DFT results

pentacopper silicide (Cu5Si) [Amm2] by PET-MAD-S 1.6 (machine-learned potential) → frequency of the lowest Γ-point optical mode (negative values denote imaginary frequencies) 92.80 cm^-1
CsY5S8 [C2/m], -3.6% biaxial strain in the (001) plane, other dimensions held by r2SCAN → average distance from each atom to its closest neighbor 2.711 Å, shortest Cs–X distance (X in the first shell) 3.603 Å, maximum first-shell Cs–neighbour separation r_max 4.048 Å